Calculated properties

According to RPBE on rescaled rev-vdW-DF2 geometries, C substituting for one Pd atom at a depth of 1.9 Å in Pd(100) (C shifts off the site during geometry optimization) (remark: the same calculation in rev-vdW-DF2 missed its lab check on pure metals; metastable, as a structure with a displaced host atom lies lower) has a substitution energy of C for Pd (C referenced to gas-phase CH4 minus 2 H2, Pd to solid Pd) of 2.20 eV and a solute segregation energy (zero at the corresponding site 3.9 Å deep, negative where this site is more stable) of -0.32 eV.
At the PBE0-D3(BJ) level, gaseous SiH4 shows a μ of 0.00 D, a HOMO energy level of -9.85 eV, a calculated HOMO/LUMO gap, ΔE(H-L) of 9.75 eV, a zero-point vibrational energy (ZPVE) of 81.3 kJ mol⁻¹ and a standard molar entropy at 298 K of 205 J/(mol K).
At the PBE0-D3(BJ)//ωB97X-D3(BJ) level, the reaction ReO3(OH)(g) + e⁻ → ReO3⁻(g) + OH(g) (remark: not checked against measurements) shows a thermochemical threshold Eth(0 K) of 1.18 eV.
At the r2SCAN level, antipolar orthorhombic (Pbca) Hf0.5Zr0.5O2 with La on 6.25% of the cation sites and compensating vacancies on 1.56% of the O sites (clamped to the polar phase's (001) plane at 0% biaxial strain, in its own lowest orientation, one quasi-random Hf15Zr15La2O63 cell) (remark: not checked against measurements) shows a pseudocubic short-axis length of 5.078 Å, an intermediate pseudocubic lattice constant of 5.111 Å and a longest pseudocubic lattice parameter of 5.298 Å.
According to r2SCAN, an In atom (bonded to 6 O at 2.12 to 2.39 Å) in a-In-Zn-O (cation ratio In:Zn = 2:1) (quenched structure 1, no defects) (remark: such values missed their lab check, which had only other elements; a learned potential made the glass) has a QCC C_Q for In-115 of -166 MHz and an asymmetry ηQ of the quadrupole coupling tensor of 0.76.
At the PBEsol + Landauer transport level, Mg segregated at the fcc Ir Σ5 (210)[001] symmetric tilt GB (occupying Ir lattice sites, 6.05 solutes per nm²) (remark: the same calculation in r2SCAN missed its lab check on pure metals' clean boundaries; may not be converged) shows a change in specific resistance relative to the clean grain boundary of 0.474 fΩ m², a Sharvin-corrected specific resistance of 0.922 fΩ m², a mean electron reflectance of 65.6 % and a Landauer G/A of 0.7111 ×10¹⁵ S/m².
According to LDA, antipolar orthorhombic Pbca HfO2 with a titanium cation fraction of 6.25% (epitaxial constraint: polar phase (111), biaxial strain -3%, orientation of lowest energy for this phase, 1 SQS, Hf30Ti2O64) (remark: not checked against measurements) has an energy relative to the polar orthorhombic Pca2_1 film of -29.5 meV per formula unit.
At the rev-vdW-DF2//r2SCAN+rVV10 level, the reaction Ru(dmbd)(CO)3 → Ru(dmbd)(CO)2* + CO* (Ru(dmbd)(CO)3 = tricarbonyl(2,3-dimethylbutadiene)ruthenium) at a full inhibitor layer of bis(dimethylamino)dimethylsilane (bound by SiMe2(NMe2)2 → SiC6H17N2* + ½ H2; 1.9 per nm²) on clean Ru(0001) (surface cell area 1.57 nm²) (remark: not checked against measurements; the inhibitors move aside, over an unknown barrier; the top may be a constrained point on the way into the layer) shows an apparent activation energy relative to the separated reactants of 0.97 eV.
According to rev-vdW-DF2, the band of the bend of OH bonded to two Hf (mixed with the Hf-O stretch of OH bonded to two Hf; the 4th highest in wavenumber of 5 such; one mode per cell) at the reacting site before the step O-H* + O-HfCl3* → (O)2HfCl2* + HCl (earlier: HfCl4 binds at O-H and loses Cl as HCl) on (-111) facet of monoclinic HfO2 hydroxylated to 2.3 terminal and 2.3 bridging OH sites per nm² (1.3 nm² surface cell) (remark: not checked against measurements; less sure, as it couples to atoms that were held) has an out-of-plane IR intensity per cell of 0.2 km/mol.
According to HSE06, F on the S sublattice in 2D Janus WSSe (2H, free-standing monolayer) (remark: such values missed their lab check) has a charge-state transition level (+/0) referenced to the VBM of 1.10 eV, a charge-state transition level (+/0) under the CBM of 1.14 eV and a (+1/0) charge transition level relative to the vacuum level of -4.72 eV.
At the PBEsol level, wurtzite ZnO (stress-free) (remark: not checked against measurements; the wurtzite cell's phonons weren't tested) shows an energy relative to the rock-salt phase of -226.9 meV per formula unit.
At the r2SCAN level, a free-standing (110) nanofilm (thickness 1.05 nm) of cubic ruthenium monoaluminide in Pm-3m (slab of 5 atomic layers, ordered N adlayer (7.9 atoms/nm²) on the top surface) (remark: this method missed its lab check on elements' work functions; magnetic here, unlike the bulk, perhaps spuriously) shows an electron work function W, mean of the top and bottom sides of 5.25 eV.
At the RPBE//r2SCAN+rVV10 level, the reaction Al* + 3 HCl(g) + CO(g) → Al vacancy holding 3 H + AlCl3(CO)(g) at a top Al atom (originally bonded to 3 O) on bare amorphous Al2O3 (1.11 nm² cell) (remark: not checked against measurements; one patch of a glass that a learned potential made) shows a total reaction energy per atom removed of -2.20 eV.
At the HSE06 level, HfO2 in the polar orthorhombic Pca2_1 structure with Mo replacing 6.25% of the cations and 3.12% of the cation sites left empty for charge compensation (zero external stress, one Hf29Mo2O64 SQS supercell, one domain, index 1 for the long axis and 3 for the polar axis, pointing along P relative to fluorite) (remark: not checked against measurements) shows a stiffness tensor element c44 of 79 GPa, a stiffness tensor element c55 of 73 GPa and a stiffness tensor element c66 of 112 GPa.
According to r2SCAN, a Ga atom (bonded to 4 O; 3.51 Å from the defect) at an O vacancy holding one H (charge -1; as H on metal; the missing O was bonded to 2 In, 1 Ga and 1 Zn; nearest metals In at 1.6 Å, In at 2.0 Å, Zn at 2.2 Å, Ga at 3.3 Å and Ga at 3.4 Å) in amorphous InGaZnO4 (remark: not checked against measurements; a learned potential made the glass; metals trap two of the electrons, and in HSE06 such forms are almost never as stable as charge +1; without the cell's charged background, about 0.2 eV higher per unit of positive charge; with the core hole its sign may differ) has a Ga 1s binding energy shift in the initial-state approximation, relative to the Ga mean in the pristine film of -0.26 eV and an initial-state ΔBE(Ga 1s) vs. the same atom without the defect of 0.03 eV.
According to ωB97M-V/C-PCM//B3LYP-D4, Si–N bond cleavage in the silicon nitride cluster model Si(NH2)3-N(SiH3)2 by HF with acetic acid in aqueous solution (3 additional explicit water molecules, 1 M preassociated etchant, associative pathway) (remark: this method missed its lab check) has a G(reactant complex) − G(separated reactants) at 25 °C of 10.5 kJ mol⁻¹, a relative Gibbs energy of TS1 (Si-F formation, 25 °C, separated reactants taken as zero) of 19.0 kJ mol⁻¹, a ΔG of the first intermediate (adduct) vs. separated reactants at 25 °C of -34.1 kJ mol⁻¹, a ΔG(IM2) relative to isolated reactants (adduct, T = 25 °C) of -48.2 kJ mol⁻¹, a ΔG‡ for Si-O bond formation via TS3 measured from the separated reactants at 25 °C of -19.1 kJ mol⁻¹ and a ΔG(INT3, adduct) vs. separated reactants at 25 °C of -37.4 kJ mol⁻¹.